Relaxed structures from a DFT study of interstitial H in amorphous In2O3 (in cells of 150 atoms)

They can include metastable forms and reference structures, such as a clean host or a free molecule. Learned potentials proposed many of the starting structures, and made any amorphous part.

A periodic cell (HIn60O90, charge +1), relaxed in r2SCAN:
151
Lattice="12.4864 0 0 0 12.4864 0 0 0 12.4864" pbc="T T T"
In 8.249 3.05 0.217
O 6.232 3.935 0.235
O 1.787 10.835 0.173
O 7.193 1.11 0.263
In 11.076 4.861 0.351
O 8.943 5.147 0.427
In 2.536 0.359 0.506
O 4.624 12.395 0.562
O 3.273 4.62 0.668
In 11.783 1.664 0.896
In 2.693 6.594 0.923
O 11.096 6.923 0.897
O 6.675 7.174 0.9
O 9.707 12.303 1.017
In 5.163 2.091 1.058
In 8.839 7.154 1.186
O 1.282 8.083 1.21
O 12.381 3.775 1.538
O 3.881 9.794 1.726
In 10.635 10.495 1.661
In 6.01 5.366 1.816
In 5.619 8.699 1.92
O 3.052 1.846 2.014
O 9.112 9.045 1.959
O 6.851 11.043 2.128
In 7.944 0.564 2.218
O 8.348 2.761 2.259
O 4.402 6.82 2.264
In 1.799 9.931 2.305
O 12.133 0.716 2.637
In 2.958 3.854 2.555
O 2.459 11.9 2.649
O 5.09 3.718 2.719
In 12.393 7.343 2.674
O 12.201 9.573 2.697
In 4.668 11.681 2.703
O 5.831 1.025 2.826
O 1.72 5.795 2.882
O 7.765 5.848 2.977
O 10.819 5.782 3.272
In 1.544 1.019 3.638
In 12.336 4.31 3.642
In 8.276 10.015 3.628
In 8.995 4.19 3.698
O 10.178 11.178 3.707
O 6.563 8.626 3.822
O 2.455 8.679 3.917
O 1.633 3.207 4.017
In 3.295 6.816 4.095
O 8.471 0.817 4.205
In 6.17 2.467 4.231
In 10.619 0.791 4.261
O 10.685 3.049 4.343
O 4.626 11.09 4.73
In 7.082 6.68 4.829
O 12.392 7.769 4.757
In 11.537 9.855 4.783
O 9.672 8.646 4.886
O 5.095 6.041 4.972
O 7.58 3.61 5.131
H 4.887 4.496 5.08
O 12.47 1.254 5.232
O 0.751 10.954 5.192
In 10.614 6.699 5.251
O 4.68 3.534 5.352
O 2.74 1.081 5.506
O 8.852 5.747 5.617
O 7.744 10.758 5.584
O 12.075 5.014 5.706
In 2.305 9.572 5.743
In 5.839 9.637 5.665
O 2.531 5.733 5.793
In 2.613 3.227 5.896
O 5.931 1.26 6.1
In 7.977 0.58 6.242
O 4.15 8.448 6.322
In 11.529 2.888 6.433
In 4.362 12.388 6.423
O 10.101 1.011 6.482
O 7.15 8.037 6.487
In 1.042 0.098 6.578
In 0.784 6.604 6.569
In 8.967 9.389 6.708
In 4.293 6.007 6.994
O 10.884 10.366 6.966
O 2.671 11.177 7.021
O 1.021 2.945 7.186
In 8.445 4.389 7.157
O 11.209 7.355 7.248
O 1.349 8.5 7.278
In 5.609 3.107 7.416
O 6.323 5.28 7.457
O 7.701 2.514 7.649
O 5.497 10.662 7.579
O 3.629 3.979 7.673
O 10.492 3.901 8.023
O 8.191 12.187 8.175
In 10.451 12.218 8.178
O 12.417 0.648 8.31
O 3.74 0.741 8.306
In 12.125 9.175 8.291
In 7.153 7.126 8.399
In 4.307 8.978 8.385
O 0.816 5.909 8.688
O 8.823 5.936 8.724
O 3.766 7.001 8.732
O 8.512 9.097 8.682
In 1.744 4.019 8.758
In 11.065 6.064 8.868
In 6.999 10.695 9.139
In 2.653 11.491 9.061
O 0.752 10.715 9.229
In 7.63 1.564 9.517
O 5.708 2.731 9.51
O 6.109 8.6 9.466
O 10.632 10.867 9.844
O 9.767 1.133 9.852
O 11.324 7.975 9.956
O 3.851 10.162 10.028
In 10.514 3.113 10.072
In 4.464 1.127 10.198
O 0.327 3.185 10.176
In 2.321 6.765 10.207
In 0.581 1.123 10.277
O 6.241 12.461 10.265
O 2.987 4.638 10.368
O 6.354 5.854 10.455
O 8.35 3.356 10.577
In 9.574 9.139 10.557
O 2.467 0.295 10.709
O 10.67 5.155 10.726
In 8.452 5.522 10.814
In 5.05 4.218 10.927
O 1.486 8.615 10.922
O 8.162 10.791 11.142
In 0.239 10.613 11.207
In 6.084 7.728 11.402
In 9.811 12.158 11.39
O 8.478 7.6 11.454
O 11.899 0.08 11.697
O 4.075 2.434 11.749
O 3.853 7.425 11.774
O 1.032 5.883 11.892
In 12.346 7.735 11.926
In 1.753 3.815 11.956
In 3.4 9.541 11.983
O 11.171 9.644 12.245
O 10.435 2.761 12.268
O 5.638 9.58 12.3
In 6.489 11.527 12.322
O 1.164 1.876 12.396

A periodic cell (HIn60O90, charge +1), relaxed in HSE06:
151
Lattice="12.4864 0 0 0 12.4864 0 0 0 12.4864" pbc="T T T"
In 8.249 3.034 0.23
O 1.827 10.838 0.191
O 7.188 1.094 0.301
O 6.232 3.893 0.271
In 11.02 4.873 0.376
O 8.909 5.178 0.434
In 2.56 0.367 0.492
O 3.238 4.599 0.624
O 4.638 12.358 0.588
O 11.08 6.941 0.838
In 11.811 1.684 0.866
In 2.696 6.576 0.911
O 6.717 7.148 0.915
In 8.871 7.241 1.031
O 9.717 12.269 0.997
In 5.192 2.038 1.069
O 1.292 8.052 1.233
O 12.398 3.811 1.488
O 3.898 9.766 1.737
In 10.66 10.487 1.654
In 6.013 5.331 1.812
In 5.601 8.636 1.919
O 9.133 9.045 1.942
O 3.036 1.814 2.025
O 6.886 11.064 2.123
O 8.437 2.694 2.235
O 4.41 6.775 2.244
In 7.958 0.556 2.254
In 1.828 9.909 2.327
In 2.923 3.831 2.504
O 12.164 0.752 2.603
O 5.037 3.691 2.705
In 12.388 7.344 2.668
O 12.232 9.556 2.677
In 4.684 11.652 2.713
O 2.48 11.872 2.675
O 5.835 1.014 2.864
O 1.769 5.762 2.86
O 7.646 5.637 3.095
O 10.918 5.827 3.234
In 1.572 1.01 3.627
In 12.331 4.297 3.617
In 8.283 9.997 3.599
O 10.239 11.117 3.693
In 8.916 4.041 3.77
O 6.553 8.584 3.788
O 2.5 8.68 3.948
O 1.63 3.207 4.008
In 3.271 6.792 4.071
O 8.592 0.671 4.216
In 10.684 0.748 4.227
In 5.963 2.48 4.26
O 10.704 3.045 4.311
O 4.672 11.124 4.748
In 7.056 6.678 4.814
O 12.394 7.747 4.756
In 11.554 9.802 4.77
O 9.698 8.575 4.872
O 5.059 6.074 4.996
H 4.831 4.605 5.096
O 0.005 1.218 5.205
O 7.645 3.192 5.189
In 10.596 6.645 5.223
O 0.749 10.901 5.224
O 4.628 3.636 5.368
O 2.749 1.091 5.516
O 7.727 10.618 5.51
O 8.835 5.594 5.555
O 12.062 4.997 5.688
In 5.85 9.633 5.652
O 2.5 5.79 5.804
In 2.305 9.543 5.781
In 2.586 3.224 5.895
In 8.038 1.095 6.215
O 5.863 1.361 6.186
In 11.529 2.92 6.417
O 4.174 8.483 6.378
O 10.158 1.182 6.525
O 7.173 7.983 6.464
In 4.384 12.386 6.453
In 1.049 0.068 6.554
In 0.739 6.613 6.564
In 8.972 9.385 6.648
In 4.245 6.056 7.002
O 10.861 10.383 6.952
O 2.681 11.171 7.023
O 0.999 2.968 7.182
O 11.169 7.311 7.232
In 8.48 4.476 7.264
O 1.289 8.501 7.275
In 5.574 3.186 7.469
O 6.304 5.309 7.455
O 5.53 10.666 7.592
O 3.588 4.014 7.667
O 7.69 2.659 7.756
O 10.502 3.955 8.055
In 10.412 12.268 8.145
O 8.172 12.357 8.072
O 12.44 0.593 8.294
O 3.73 0.7 8.332
In 12.094 9.214 8.275
In 7.14 7.166 8.38
In 4.362 9.002 8.423
O 8.484 9.187 8.625
O 0.807 5.919 8.693
O 3.75 7.038 8.744
In 1.719 4.037 8.754
O 8.797 5.998 8.761
In 11.077 6.084 8.897
In 7.061 10.808 9.061
In 2.634 11.472 9.063
O 0.751 10.685 9.267
In 7.625 1.585 9.545
O 5.675 2.74 9.53
O 6.132 8.575 9.488
O 10.592 10.904 9.792
O 9.764 1.155 9.876
O 11.312 8.011 9.932
O 3.84 10.166 10.043
In 10.511 3.128 10.089
In 0.586 1.111 10.246
In 4.468 1.107 10.194
O 0.308 3.166 10.159
In 2.325 6.773 10.211
O 6.266 0 10.268
O 2.963 4.61 10.37
O 6.32 5.811 10.537
In 9.558 9.175 10.485
O 8.346 3.359 10.609
O 2.456 0.285 10.705
O 10.643 5.167 10.737
In 8.415 5.512 10.823
In 5.009 4.183 10.987
O 1.499 8.611 10.953
O 8.165 10.818 11.104
In 0.288 10.619 11.242
O 8.48 7.625 11.394
In 6.067 7.71 11.409
In 9.843 12.15 11.382
O 11.924 0.084 11.675
O 4.117 2.366 11.776
O 3.857 7.433 11.79
In 1.673 3.849 11.94
O 1.04 5.914 11.855
In 12.35 7.751 11.911
In 3.425 9.544 11.998
O 11.188 9.669 12.219
O 10.438 2.779 12.278
O 5.66 9.557 12.324
In 6.519 11.506 12.338
O 1.184 1.889 12.38

A periodic cell (HIn60O90, charge -1), relaxed in r2SCAN:
151
Lattice="12.4864 0 0 0 12.4864 0 0 0 12.4864" pbc="T T T"
In 8.169 3.012 0.147
O 1.826 10.916 0.1
O 6.126 3.856 0.282
O 8.705 5.124 0.323
O 4.691 0.002 0.534
In 2.596 0.438 0.48
In 10.883 4.8 0.484
O 3.285 4.623 0.73
O 10.892 6.859 0.714
In 11.766 1.581 0.861
O 6.688 7.206 0.858
In 2.782 6.634 0.955
In 8.83 7.195 1.067
O 9.873 12.295 1.126
In 4.996 2.25 1.193
O 1.353 8.143 1.225
O 0.079 3.839 1.412
O 3.922 9.864 1.689
In 10.709 10.439 1.71
In 6.07 5.395 1.816
In 5.65 8.734 1.867
O 9.094 9.088 1.916
O 2.993 1.987 2.06
O 6.864 11.102 2.072
In 7.946 0.577 2.172
O 8.029 2.711 2.181
In 1.863 10.059 2.225
H 10.182 4.355 2.275
O 4.496 6.9 2.286
O 2.505 12.012 2.587
O 12.177 0.799 2.667
In 2.942 4.014 2.688
In 4.727 11.736 2.65
O 5.809 1.114 2.81
O 5.05 3.845 2.841
O 12.321 9.651 2.792
O 1.99 5.926 2.986
O 7.815 5.855 2.951
In 0.462 7.539 3.077
O 11.385 6.213 3.349
In 1.565 1.107 3.641
In 8.929 4.039 3.593
In 12.27 4.346 3.596
In 8.314 10.039 3.6
O 10.219 11.16 3.742
O 2.36 8.662 3.834
O 6.619 8.671 3.756
O 8.568 0.803 4.132
O 1.571 3.284 4.069
In 10.663 0.791 4.275
In 6.008 2.575 4.33
In 3.548 6.967 4.252
O 10.707 3.089 4.403
O 4.621 11.047 4.614
In 7.241 6.716 4.804
O 9.733 8.639 4.912
In 11.533 9.923 4.864
O 7.648 3.515 5.115
O 5.272 6.204 5.055
O 0.103 8.01 5.138
O 0.746 11.04 5.225
O 12.469 1.306 5.25
In 10.747 6.73 5.326
O 2.725 1.085 5.491
O 7.755 10.786 5.53
O 8.962 5.718 5.588
In 5.836 9.615 5.58
O 4.671 3.434 5.684
In 2.14 9.538 5.739
O 12.156 5.05 5.769
O 2.635 5.697 5.843
O 5.969 1.043 5.924
In 2.599 3.267 5.944
O 4.034 8.538 6.101
In 8.001 0.547 6.183
In 4.341 12.286 6.303
In 11.534 2.955 6.441
O 7.218 8.124 6.419
O 10.093 0.934 6.485
In 1.028 0.178 6.606
In 0.928 6.583 6.718
In 8.972 9.459 6.691
In 4.486 5.59 6.959
O 10.909 10.352 7.032
O 2.633 11.226 7.015
In 8.33 4.312 7.104
O 1.016 2.906 7.239
O 11.29 7.339 7.341
In 5.338 2.56 7.528
O 6.491 5.378 7.515
O 1.526 8.508 7.501
O 5.434 10.554 7.502
O 7.539 2.401 7.625
O 3.571 3.849 7.895
O 10.397 3.833 8.004
O 4.067 0.827 8.191
In 4.22 8.801 8.234
O 8.168 12.106 8.155
In 10.428 12.196 8.233
O 12.384 0.647 8.331
In 7.252 7.192 8.318
In 12.165 9.128 8.345
O 3.747 6.827 8.603
O 8.862 5.944 8.723
O 8.517 9.098 8.661
O 0.801 5.869 8.774
In 1.699 3.964 8.868
In 11.041 6.066 8.951
In 2.667 11.398 9.031
In 6.922 10.627 9.085
O 0.729 10.737 9.24
O 6.058 8.544 9.372
In 7.625 1.503 9.521
O 5.715 2.675 9.643
O 9.744 1.106 9.853
O 3.85 10.033 9.918
O 10.619 10.889 9.938
O 11.331 7.989 10.014
In 10.482 3.095 10.075
O 0.241 3.159 10.223
In 2.348 6.749 10.205
O 6.197 12.355 10.231
In 0.555 1.105 10.281
In 4.478 1.072 10.262
O 2.491 0.306 10.546
O 8.327 3.317 10.525
O 2.899 4.599 10.495
O 6.264 5.776 10.544
In 9.574 9.145 10.558
In 8.378 5.49 10.747
O 10.632 5.097 10.759
O 1.48 8.623 10.941
In 4.939 4.184 10.97
O 8.155 10.725 11.135
In 0.171 10.617 11.204
O 8.396 7.613 11.345
In 6.077 7.713 11.336
In 9.67 12.223 11.495
O 11.843 0.086 11.684
O 3.872 7.42 11.745
O 3.988 2.355 11.809
O 1.122 5.977 11.936
In 3.365 9.52 11.908
In 12.36 7.71 12.043
In 1.607 3.878 12.146
O 5.605 9.58 12.232
O 10.386 2.723 12.319
O 11.221 9.608 12.315
In 6.504 11.497 12.277
O 1.164 1.823 12.358
O 7.652 0.875 12.467

A periodic cell (HIn60O90, charge -1), relaxed in HSE06:
151
Lattice="12.4864 0 0 0 12.4864 0 0 0 12.4864" pbc="T T T"
In 8.171 2.995 0.141
O 1.845 10.925 0.077
O 6.122 3.827 0.299
O 8.698 5.12 0.319
In 2.628 0.433 0.477
In 10.864 4.791 0.474
O 4.695 12.453 0.583
O 3.26 4.597 0.716
O 10.891 6.841 0.675
In 11.812 1.616 0.837
In 2.781 6.612 0.949
O 6.703 7.204 0.874
In 8.84 7.204 1.023
O 9.86 12.229 1.119
In 4.996 2.227 1.19
O 1.372 8.134 1.245
O 0.066 3.827 1.378
O 3.928 9.852 1.73
In 10.71 10.412 1.733
In 6.078 5.382 1.81
In 5.643 8.711 1.879
O 9.112 9.055 1.939
O 2.997 1.977 2.054
O 6.878 11.106 2.091
In 7.96 0.553 2.169
O 8.067 2.676 2.157
H 10.186 4.374 2.287
O 4.499 6.878 2.276
In 1.883 10.05 2.25
O 2.501 12.006 2.587
O 12.18 0.848 2.652
In 2.949 4 2.674
In 4.742 11.733 2.678
O 5.82 1.119 2.801
O 5.044 3.842 2.831
O 12.347 9.658 2.799
O 7.778 5.818 2.981
O 2.005 5.918 2.966
In 0.478 7.537 3.089
O 11.418 6.198 3.333
In 1.569 1.113 3.63
In 8.918 4.009 3.567
In 12.266 4.331 3.592
In 8.321 10.022 3.599
O 6.609 8.684 3.762
O 10.244 11.142 3.756
O 2.36 8.662 3.889
O 8.608 0.792 4.115
O 1.581 3.295 4.062
In 3.527 6.951 4.227
In 10.682 0.786 4.271
In 6.007 2.574 4.322
O 10.709 3.093 4.402
O 4.619 11.082 4.653
In 7.213 6.715 4.806
O 9.742 8.643 4.916
In 11.551 9.912 4.878
O 7.647 3.525 5.094
O 5.241 6.261 5.084
O 0.057 7.986 5.123
O 12.473 1.299 5.242
In 10.734 6.718 5.299
O 0.756 11.014 5.295
O 2.718 1.083 5.473
O 7.764 10.785 5.511
O 8.937 5.76 5.617
In 5.844 9.648 5.589
O 4.663 3.431 5.656
O 12.149 5.048 5.755
O 2.619 5.757 5.837
In 2.19 9.571 5.789
O 6.018 1.051 5.879
In 2.61 3.249 5.945
In 8.023 0.554 6.162
O 4.058 8.605 6.171
In 4.369 12.335 6.338
In 11.537 2.972 6.426
O 7.214 8.139 6.411
O 10.102 0.925 6.489
In 1.045 0.201 6.604
In 0.903 6.595 6.704
In 8.964 9.469 6.669
In 4.45 5.663 6.975
In 8.326 4.34 7.091
O 10.883 10.343 7.052
O 2.653 11.286 7.091
O 1.015 2.901 7.231
O 11.268 7.294 7.336
In 5.38 2.66 7.501
O 6.471 5.407 7.507
O 1.458 8.529 7.473
O 5.495 10.576 7.534
O 7.545 2.45 7.622
O 3.547 3.923 7.85
O 10.402 3.833 7.997
O 4.164 1 8.082
O 8.175 12.143 8.145
In 10.425 12.198 8.249
O 12.41 0.581 8.343
In 7.284 7.209 8.293
In 4.33 8.826 8.269
In 12.1 9.074 8.32
O 3.744 6.884 8.618
O 8.533 9.114 8.639
O 8.845 5.935 8.739
In 1.692 3.984 8.847
O 0.801 5.879 8.766
In 11.029 6.051 8.957
In 6.971 10.664 9.098
In 2.499 11.196 9.094
O 0.586 10.644 9.302
O 6.116 8.531 9.4
In 7.611 1.528 9.499
O 5.718 2.711 9.633
O 9.726 1.119 9.857
O 3.847 10.002 9.946
O 11.3 7.984 10.013
O 10.54 10.93 9.998
In 4.455 1.077 10.143
In 10.471 3.09 10.068
O 0.243 3.151 10.204
In 2.361 6.749 10.208
O 6.187 12.387 10.222
In 0.568 1.112 10.267
O 2.491 0.284 10.414
O 8.323 3.313 10.538
O 2.901 4.575 10.484
In 9.552 9.15 10.547
O 6.247 5.757 10.608
O 10.618 5.079 10.748
In 8.354 5.476 10.749
In 4.935 4.149 10.99
O 1.5 8.6 10.964
O 8.101 10.717 11.118
O 8.398 7.611 11.342
In 0.112 10.646 11.271
In 6.077 7.704 11.354
In 9.625 12.242 11.51
O 11.841 0.123 11.677
O 4.029 2.274 11.787
O 3.877 7.408 11.766
O 1.134 5.977 11.925
In 3.361 9.491 11.937
In 12.373 7.705 12.038
In 1.593 3.884 12.121
O 1.211 1.815 12.327
O 10.391 2.718 12.318
O 5.591 9.566 12.258
O 11.226 9.578 12.345
In 6.475 11.498 12.269
O 7.675 0.846 12.466

A periodic cell (HIn60O90, charge +1), relaxed in HSE06:
151
Lattice="12.4864 0 0 0 12.4864 0 0 0 12.4864" pbc="T T T"
O 1.842 10.895 0.09
In 8.251 3.058 0.227
O 7.222 1.095 0.278
In 11.046 4.866 0.348
O 6.202 3.873 0.357
O 8.925 5.167 0.415
In 2.594 0.382 0.521
O 4.65 12.376 0.602
O 3.257 4.608 0.687
In 11.826 1.681 0.853
In 2.697 6.586 0.946
O 11.092 6.924 0.873
O 6.686 7.174 0.938
O 9.713 12.26 1.015
In 5.18 2.068 1.085
In 8.85 7.187 1.121
O 1.305 8.083 1.237
O 12.45 3.805 1.459
O 3.886 9.799 1.723
In 10.649 10.48 1.672
In 6.033 5.375 1.858
In 5.595 8.679 1.923
O 3.076 1.87 2.039
O 9.124 9.042 1.96
O 6.868 11.1 2.145
In 7.951 0.615 2.243
O 8.47 2.751 2.231
O 4.396 6.825 2.311
In 1.835 9.931 2.33
O 12.175 0.776 2.604
In 2.973 3.878 2.589
O 2.471 11.913 2.622
In 12.39 7.361 2.67
O 12.243 9.588 2.687
In 4.704 11.704 2.716
O 5.844 1.1 2.858
O 5.055 3.836 2.87
O 1.752 5.796 2.909
O 7.789 5.805 3.009
O 10.923 5.811 3.27
In 1.571 1.037 3.63
In 12.382 4.323 3.636
In 8.302 10.051 3.597
In 8.988 4.128 3.732
O 10.25 11.138 3.717
O 6.581 8.653 3.789
O 1.661 3.22 4.05
O 2.478 8.723 3.958
In 3.27 6.856 4.122
O 8.611 0.759 4.176
In 10.688 0.785 4.228
In 6.008 2.542 4.341
O 10.737 3.085 4.334
O 4.583 11.066 4.714
In 7.245 6.798 4.791
O 12.412 7.777 4.759
In 11.585 9.827 4.785
H 5.176 5.112 4.908
O 9.694 8.619 4.893
O 5.213 6.094 4.962
O 12.485 1.248 5.206
O 7.636 3.484 5.15
In 10.658 6.672 5.264
O 0.784 10.935 5.255
O 2.728 1.038 5.493
O 7.752 10.775 5.515
O 4.682 3.512 5.621
O 8.884 5.709 5.616
In 5.866 9.677 5.639
O 12.139 5.034 5.713
O 2.625 5.819 5.83
In 2.356 9.615 5.795
O 6.012 1.099 5.942
In 2.638 3.166 5.947
In 8.038 0.666 6.205
O 4.182 8.529 6.305
In 11.508 2.923 6.424
O 7.212 8.122 6.425
In 4.394 12.361 6.394
O 10.139 1.065 6.511
In 1.028 0.119 6.573
In 0.833 6.615 6.594
In 8.983 9.486 6.657
O 10.896 10.373 6.975
In 8.274 4.378 7.148
In 4.333 5.822 7.105
O 2.686 11.279 7.125
O 0.996 2.918 7.194
O 11.236 7.323 7.253
O 1.343 8.532 7.275
In 5.376 2.747 7.515
O 6.371 5.482 7.487
O 5.534 10.642 7.591
O 7.554 2.493 7.669
O 3.521 3.979 7.806
O 10.441 3.895 8.02
O 4.152 1.076 8.102
O 8.228 12.178 8.114
In 10.442 12.229 8.194
O 12.44 0.564 8.329
In 7.27 7.237 8.326
In 12.083 9.117 8.27
In 4.411 8.916 8.373
O 8.543 9.13 8.636
O 0.795 5.915 8.703
O 8.812 5.929 8.739
O 3.735 6.998 8.718
In 1.663 4.019 8.797
In 11.03 6.038 8.861
In 7.037 10.738 9.123
In 2.533 11.251 9.132
O 0.641 10.613 9.291
In 7.616 1.603 9.549
O 6.171 8.571 9.48
O 5.73 2.784 9.633
O 9.728 1.146 9.871
O 10.573 10.903 9.884
O 11.295 7.971 9.956
O 3.882 10.08 10.025
In 10.491 3.123 10.071
In 4.483 1.123 10.154
O 0.274 3.162 10.194
In 2.345 6.747 10.232
In 0.585 1.119 10.255
O 6.256 12.472 10.261
O 2.933 4.607 10.436
O 2.513 0.328 10.45
In 9.562 9.151 10.541
O 8.354 3.362 10.611
O 6.305 5.788 10.645
O 10.651 5.155 10.726
In 8.41 5.519 10.803
In 4.985 4.189 11.039
O 1.51 8.589 10.955
O 8.139 10.791 11.133
In 0.188 10.623 11.267
O 8.468 7.613 11.437
In 6.087 7.712 11.416
In 9.783 12.178 11.407
O 11.896 0.103 11.677
O 4.082 2.334 11.789
O 3.862 7.414 11.815
O 1.036 5.903 11.908
In 12.349 7.723 11.907
In 1.683 3.839 12.02
In 3.406 9.511 11.999
O 1.224 1.833 12.347
O 10.45 2.771 12.275
O 5.649 9.565 12.321
O 11.172 9.619 12.265
In 6.509 11.516 12.343

A periodic cell (HIn60O90, charge +1), relaxed in r2SCAN:
151
Lattice="12.4864 0 0 0 12.4864 0 0 0 12.4864" pbc="T T T"
O 6.334 4.002 0.134
In 8.307 3.04 0.196
O 1.864 10.823 0.192
O 7.177 1.146 0.279
In 11.114 4.858 0.337
O 8.979 5.152 0.421
In 2.571 0.386 0.552
O 4.652 12.429 0.556
O 3.311 4.568 0.812
In 11.781 1.659 0.892
In 2.776 6.545 0.942
O 11.143 6.921 0.859
O 6.809 7.234 0.873
O 9.702 12.27 1.01
In 5.191 2.116 1.073
In 8.959 7.19 1.122
O 1.363 8.044 1.21
O 12.376 3.761 1.532
In 6.119 5.425 1.726
O 3.943 9.805 1.733
In 10.673 10.478 1.66
In 5.766 8.81 1.857
O 9.111 9.072 1.938
O 3.11 1.886 2.098
O 6.836 11.027 2.095
In 7.928 0.598 2.249
O 8.594 2.667 2.196
O 4.551 6.902 2.165
In 1.836 9.946 2.278
O 5.32 3.719 2.549
O 12.113 0.689 2.628
O 2.471 11.917 2.629
In 0.074 7.322 2.748
O 12.248 9.526 2.679
In 4.688 11.719 2.719
In 3.115 3.883 2.824
O 5.854 1.05 2.903
O 7.82 5.757 2.995
O 1.962 5.854 3.011
O 11.018 5.875 3.251
In 1.513 1.014 3.61
In 12.264 4.228 3.631
In 8.313 10.044 3.637
O 10.243 11.105 3.709
In 8.859 4.014 3.769
O 6.604 8.632 3.793
O 2.43 8.74 3.907
O 1.496 3.156 4.047
In 3.562 7.062 4.018
O 8.543 0.613 4.213
In 10.64 0.733 4.267
In 5.783 2.611 4.3
O 10.642 3.04 4.386
O 4.696 11.126 4.736
O 4.064 3.66 4.802
In 7.184 6.743 4.763
O 12.422 7.787 4.842
In 11.536 9.781 4.776
O 9.654 8.529 4.866
O 5.188 6.214 4.976
H 2.139 5.374 5.132
O 7.558 3.197 5.191
In 10.622 6.62 5.229
O 0.734 10.901 5.185
O 12.452 1.202 5.258
O 2.674 0.857 5.491
O 8.86 5.55 5.534
O 7.754 10.633 5.58
O 12.125 5.017 5.742
In 5.868 9.626 5.65
O 2.475 6.041 5.753
In 2.256 9.543 5.777
In 2.583 2.882 5.937
In 7.956 1.024 6.19
O 5.746 1.424 6.18
O 4.122 8.501 6.255
O 10.083 1.138 6.5
In 11.54 2.873 6.452
O 7.167 7.958 6.506
In 4.367 12.322 6.467
In 0.957 12.452 6.597
In 0.676 6.714 6.675
In 8.987 9.316 6.692
In 4.381 5.874 6.867
O 10.868 10.39 6.925
O 2.654 11.135 7.07
O 1.021 2.921 7.239
In 8.483 4.402 7.239
O 11.114 7.362 7.256
O 1.298 8.572 7.39
O 6.353 5.162 7.46
In 5.608 3.073 7.582
O 3.655 3.932 7.552
O 5.475 10.644 7.576
O 7.711 2.56 7.761
O 10.518 3.913 8.043
In 10.344 12.248 8.128
O 8.107 12.3 8.089
O 12.339 0.645 8.279
O 3.77 0.747 8.341
In 4.294 8.918 8.342
In 7.119 7.09 8.42
In 12.069 9.311 8.368
O 3.764 6.91 8.589
O 0.829 5.906 8.709
O 8.828 5.953 8.728
O 8.498 9.128 8.669
In 1.757 4.019 8.777
In 11.066 6.089 8.898
In 7.012 10.72 9.076
In 2.713 11.474 9.096
O 0.773 10.814 9.3
O 6.095 8.593 9.437
In 7.655 1.516 9.583
O 5.731 2.701 9.621
O 10.631 10.832 9.743
O 9.778 1.097 9.873
O 11.358 7.988 9.962
O 3.852 10.077 10.014
In 10.565 3.09 10.065
In 0.587 1.066 10.236
O 0.371 3.136 10.182
In 2.389 6.749 10.192
In 4.46 1.115 10.275
O 6.233 12.439 10.28
O 3.035 4.613 10.357
O 6.387 5.879 10.389
In 9.585 9.138 10.524
O 8.398 3.346 10.556
O 2.487 0.287 10.737
O 10.695 5.146 10.721
In 8.471 5.498 10.819
In 5.079 4.245 10.944
O 1.534 8.6 10.923
O 8.187 10.804 11.109
In 0.324 10.594 11.273
O 8.52 7.591 11.402
In 6.143 7.743 11.38
In 9.875 12.099 11.387
O 11.934 0.05 11.696
O 3.915 7.382 11.739
O 4.053 2.469 11.791
O 1.123 5.851 11.893
In 12.414 7.706 11.929
In 1.865 3.759 12.04
In 3.453 9.505 11.995
O 10.477 2.752 12.226
O 11.195 9.659 12.223
O 5.678 9.598 12.255
In 6.528 11.549 12.317
O 1.181 1.846 12.432
